Formula & Symmetry & Case & Functional & Result \\
\hline
Fe-Co-Ni compound Fe$_{4}$Co$_{3}$Ni & P4/mmm & - & PBE & N(E) within ~0.4 eV of E$_{F}$ 0.938 states/eV per atom; degree of spin polarisation around E$_{F}$ -66.69 %; modulus of rigidity (Hill average) 67.13 GPa; E$_{Hill}$ 179.6 GPa; elastic constant C$_{11}$ 222.3 GPa; elastic constant C$_{12}$ 169.9 GPa \\
zirconium platinum germanide ZrPtGe & F$\bar{4}$3m & (110) facet, 10.8 Å thin film & WC & electron affinity 3.53 eV \\